Calculated properties

compound & theory & remark & result \\
\hline
magnesium sulfide (100)/lanthanum zirconate (110) interface & r2SCAN+rVV10 & - & W_sep 0.945 J/m^2; shortest distance across the interface 2.02 Å; interfacial dipole shift 1.26 eV \\
platinum(111)/discandium carbide (10-10) interface, lattice match 3 & r2SCAN+rVV10 & - & W_sep 4.21 J/m^2; shortest distance across the interface 2.13 Å; contact potential difference Φ(film) − Φ(substrate) 2.87 eV \\
Fm-3m LaS(100) on Pm-3m NbIr3(100) & r2SCAN+rVV10 & - & W_sep 2.87 J/m^2; shortest distance across the interface 2.52 Å; contact potential difference Φ(film) − Φ(substrate) -3.02 eV \\
Fm-3m MgO(100) on Cmc21 BaMgF4(010), fit 2 & r2SCAN+rVV10 & - & W_sep 0.403 J/m^2; shortest distance across the interface 2.19 Å; interfacial dipole shift 0.169 eV \\
R-3c AlF3(01-12) on P42/mcm AgTaF6(001) & r2SCAN+rVV10 & - & W_sep 0.991 J/m^2; shortest distance across the interface 1.79 Å; interfacial dipole shift 1.96 eV \\
tungsten carbide (10-10)/PdCoO2(01-15) interface & r2SCAN+rVV10 & - & W_sep 3.47 J/m^2; shortest distance across the interface 1.45 Å; contact potential difference Φ(film) − Φ(substrate) 1.21 eV \\
lanthanum monosulfide (100)/Pd3Sn(111) interface & r2SCAN+rVV10 & - & W_sep 1.95 J/m^2; shortest distance across the interface 2.72 Å; contact potential difference Φ(film) − Φ(substrate) -2.76 eV \\
lithium chloride (100)/copper zinc germanium sulfide (001) interface & r2SCAN+rVV10 & - & W_sep 0.477 J/m^2; shortest distance across the interface 2.63 Å; interfacial dipole shift -0.752 eV \\
tin dioxide (110)/tellurium dioxide (101) interface & r2SCAN+rVV10 & - & W_sep 0.786 J/m^2; shortest distance across the interface 2.05 Å; interfacial dipole shift 0.912 eV \\
ruthenium(0001)/Ti-terminated lead titanate (100) & r2SCAN+rVV10 & this method failed a lab check: a work of adhesion's change between two substrates & W_sep 2.05 J/m^2; work of adhesion (capped at twice the metal surface energy) 2.05 J/m^2; contact angle (CA) 112 ° \\
P63mc CdS(11-20) on Ama2 Sr2SnS4(010) & r2SCAN+rVV10 & - & W_sep 0.512 J/m^2; shortest distance across the interface 2.59 Å; interfacial dipole shift 1.45 eV \\
indium phosphide (100)/LaOS(201) interface & r2SCAN+rVV10 & - & W_sep 0.867 J/m^2; shortest distance across the interface 2.12 Å; interfacial dipole shift 0.901 eV \\
sodium chloride (100)/tetracalcium trialuminate (100) interface & r2SCAN+rVV10 & - & W_sep 0.630 J/m^2; shortest distance across the interface 2.26 Å; interfacial dipole shift 0.993 eV \\
Pnma Sr2Si(100) on Pm-3m LaAlO3(110) & r2SCAN+rVV10 & - & W_sep 0.951 J/m^2; shortest distance across the interface 2.33 Å; interfacial dipole shift -0.554 eV \\
TiAlN2(001) [rock salt (100)]/hafnium dodecaboride (110) interface & r2SCAN+rVV10 & - & W_sep 3.25 J/m^2; shortest distance across the interface 2.18 Å; contact potential difference Φ(film) − Φ(substrate) -2.74 eV \\
aluminum arsenide (110)/zinc selenide (110) interface & r2SCAN+rVV10 & - & W_sep 1.53 J/m^2; shortest distance across the interface 2.40 Å; interfacial dipole shift 0.109 eV \\
beryllium selenide (110)/CaPtO3(110) interface & r2SCAN+rVV10 & - & W_sep 2.16 J/m^2; shortest distance across the interface 1.53 Å; interfacial dipole shift -0.0140 eV \\
KTbS2(10-11)/antimony telluride (0001) interface & r2SCAN+rVV10 & - & W_sep 0.231 J/m^2; shortest distance across the interface 3.31 Å; interfacial dipole shift -0.690 eV \\
sodium magnesium fluoride (010)/molybdenum trioxide (100) interface & r2SCAN+rVV10 & - & W_sep 0.393 J/m^2; shortest distance across the interface 2.27 Å; interfacial dipole shift 0.949 eV \\
P42/nmc ZrO2(100) on R3m InSe(0001), fit 2 & r2SCAN+rVV10 & - & W_sep 0.479 J/m^2; shortest distance across the interface 3.04 Å; interfacial dipole shift 0.227 eV \\
W(110) on LiF(110) (rock salt structure) & r2SCAN+rVV10 & this method failed a lab check: a work of adhesion's change between two substrates & W_sep 0.720 J/m^2; work of adhesion (capped at twice the metal surface energy) 0.715 J/m^2; contact angle (CA) 145 ° \\
tantalum disulfide (0001)/Nb2AlC(0001) interface & r2SCAN+rVV10 & - & W_sep 3.17 J/m^2; shortest distance across the interface 2.44 Å; contact potential difference Φ(film) − Φ(substrate) 1.22 eV \\
R-3m PtCoO2(01-12) on Fm-3m BaSe(100) & r2SCAN+rVV10 & this method failed a lab check: work of separation & W_sep 0.808 J/m^2 \\
strontium fluoride (111)/barium orthostannate (001) interface & r2SCAN+rVV10 & - & W_sep 0.377 J/m^2; shortest distance across the interface 2.71 Å; interfacial dipole shift 0.525 eV \\
strontium oxide (100)/Ba3GeO(010) interface, lattice match 2 & r2SCAN+rVV10 & - & W_sep 0.435 J/m^2; shortest distance across the interface 2.48 Å; interfacial dipole shift -0.934 eV \\
sodium bromide (100)/copper tantalum telluride (100) interface & r2SCAN+rVV10 & - & W_sep 0.477 J/m^2; shortest distance across the interface 2.62 Å; interfacial dipole shift -0.321 eV \\
CuRhO2(10-11)/rhombohedral molybdenum disulfide (0001) interface & r2SCAN+rVV10 & - & W_sep 0.619 J/m^2; shortest distance across the interface 2.35 Å; interfacial dipole shift 0.599 eV \\
C2/c ZrMo2O8(20-1) on P-421m BaS3(101) & r2SCAN+rVV10 & - & W_sep 0.701 J/m^2; shortest distance across the interface 2.40 Å; interfacial dipole shift 0.579 eV \\
P2/c InTaO4(110) on R-3c LaAlO3(11-20) & r2SCAN+rVV10 & - & W_sep 2.11 J/m^2; shortest distance across the interface 1.91 Å; interfacial dipole shift -0.0576 eV \\
P21/c Ag2SiS3(10-1) on I41/amd HfSiO4(100) & r2SCAN+rVV10 & - & W_sep 0.465 J/m^2; shortest distance across the interface 1.70 Å; interfacial dipole shift 1.08 eV \\
titanium dioxide (112) (I4_1/amd)/strontium metaantimonate (10-12) interface, lattice match 3 & r2SCAN+rVV10 & - & W_sep 1.08 J/m^2; shortest distance across the interface 1.96 Å; interfacial dipole shift 0.970 eV \\
Pm-3n Nb3Sn(100) on I41/amd TiO2(112) & r2SCAN+rVV10 & this method failed a lab check: work of separation & W_sep 2.53 J/m^2 \\